Calculated properties

interstitial Pt in amorphous InGaZnO4 (charge +2, mean over cells) was studied in r2SCAN meta-GGA (remark: a learned potential made the glass), where its Bader charge of Pt at the migration saddle point equals 0.76 e, its total magnetisation at the diffusion saddle point equals 0.0 μB, its distance from Pt to its nearest atom at the transition state of migration equals 1.93 angstrom and its network deformation energy of the glass in the activated state of the diffusion hop equals 4.76 eV.
Within r²SCAN with half a core hole, an O atom (of a hydroxyl; neighbours Ga at 1.90 Å (which has 4 O), Zn at 2.00 Å (5 O); H at 1.000 Å; 1.0 Å from the defect) at interstitial H (charge +1; as a hydroxyl; nearest metals Ga at 2.2 Å, Ga at 2.4 Å, Zn at 2.5 Å, In at 3.0 Å and In at 3.0 Å) in amorphous In-Ga-Zn-O (In:Ga:Zn = 3:2:1) (1 eV broadening, energy scale calibrated to ZnO's measured peak) (remark: not checked against measurements; a learned potential made the glass) is found to have an O K-edge XANES peak height (absolute cross section, peak 1 of 2) of 1.71 Mb and a cross section at the 2nd of 2 maxima in the O K-edge NEXAFS of 0.50 Mb.
SiHI3* on tetragonal MoSi2(110) (Mo/Si termination) was studied in rev-vdW-DF2 (remark: some starts fell apart, so it may be short-lived), where its closest I(ads)–Mo(surf) contact equals 2.85 angstrom, its nearest-neighbor distance from adsorbate Si to surface Si equals 2.51 angstrom, its largest I-Si bond length inside the adsorbate equals 2.70 angstrom and its adsorbate Si–H bond length equals 1.50 angstrom.
Within r2SCAN meta-GGA, an O atom (bonded to 3 In at 2.06 to 2.11 Å) in amorphous In-Ga-Zn oxide (In:Ga:Zn = 5:1:6) (defect-free, quenched sample 6) (remark: such values missed their lab check; a learned potential made the glass) is found to have a ¹⁷O QCC (C_Q) of 4.90 MHz and an electric field gradient asymmetry parameter of 0.66.